ZrSn4GeS12 (space group No. 12)
functional: vdW-DF
electronic density of states near the Fermi level (within about 0.4 eV): 0.209 states/eV per atom